Simulation summary

Calculations on RePt (space group Pmma) with r2SCAN yield a heat of formation of -0.1 eV per atom. With r2SCAN, we obtain for CsTa14Nb4W16S4 (space group P4/mmm) a heat of formation of -0.3 eV per atom. With r2SCAN+rVV10, we obtain for Bi23MoAs8Te24 (space group Cm) a heat of formation of -0.1 eV per atom. With r2SCAN, we obtain for Zr6C5N (space group C2/m) a heat of formation of -1.2 eV per atom.